Calculated properties

| Compound | Symmetry | System | Theory | Remark | Result |
|---|---|---|---|---|---|
| CuAl2O4 | Fd-3m | - | LDA | doubtful | average DOS within approximately ±0.4 eV of the Fermi level 0.413 states/eV per atom; spin polarization near the Fermi level -94.87 % |
| LiNb2O5 | Cmcm | - | AM05 | - | average DOS within approximately ±0.4 eV of the Fermi level 0.235 states/eV per atom |
| manganese tetraboride (MnB4) | Pnnm, No. 58 | non-spin-polarized | LDA | - | average DOS within approximately ±0.4 eV of the Fermi level 0.343 states/eV per atom |
| AuAg9In2 | Cmmm, No. 65 | pressurized to 12 GPa | revTPSS | - | average DOS within approximately ±0.4 eV of the Fermi level 0.281 states/eV per atom |
| TaNb2N3 | C2/m | at 2.5 GPa | PBE | - | average DOS within approximately ±0.4 eV of the Fermi level 0.409 states/eV per atom |
| BiGa4AlN6 | P3m1, No. 156 | - | PW91 | doubtful | average DOS within approximately ±0.4 eV of the Fermi level 0.198 states/eV per atom |
| Pd2PSb2Br | P21, No. 4 | - | PBEsol | - | average DOS within approximately ±0.4 eV of the Fermi level 0.337 states/eV per atom |
| WTi3O8 | P2/m, No. 10 | sheared by +1.5% between the [010] and [001] axes | vdW-DF-cx | doubtful | average DOS within approximately ±0.4 eV of the Fermi level 0.398 states/eV per atom |
| cubic triiron tetraoxide | - | - | PBEsol | doubtful | average DOS within approximately ±0.4 eV of the Fermi level 0.469 states/eV per atom |
| Ti2NbN3 | Cmcm, No. 63 | - | LDA | - | average DOS within approximately ±0.4 eV of the Fermi level 0.405 states/eV per atom |
| RuCuAl2 | Cmmm | - | PBE | - | average DOS within approximately ±0.4 eV of the Fermi level 0.523 states/eV per atom |
| Nb3VC3Si | P3m1 | -3% uniaxial strain along [1-100], other dimensions held | r2SCAN | - | average DOS within approximately ±0.4 eV of the Fermi level 0.466 states/eV per atom; energy relative to the unstrained structure 14.34 meV/atom; axial stress under uniaxial loading (tensile positive) -13.03 GPa |
| V2STe2 | P-6m2, No. 187 | AFM, alternating (0001) planes | TPSS | - | average DOS within approximately ±0.4 eV of the Fermi level 0.568 states/eV per atom; spin polarization near the Fermi level -22.50 %; maximum atom-resolved spin moment 1.110 μ_B |
| AuSbAsCl | P3m1, No. 156 | pressurized to 4 GPa | LDA | - | average DOS within approximately ±0.4 eV of the Fermi level 0.420 states/eV per atom |
| Mn6Pt5Cu | Pmmm, No. 47 | - | PBEsol | - | average DOS within approximately ±0.4 eV of the Fermi level 0.574 states/eV per atom; spin polarization near the Fermi level -21.62 %; maximum atom-resolved spin moment 3.814 μ_B |
| Sn3Pb5Si4 | P3m1, No. 156 | - | LDA | - | average DOS within approximately ±0.4 eV of the Fermi level 0.433 states/eV per atom |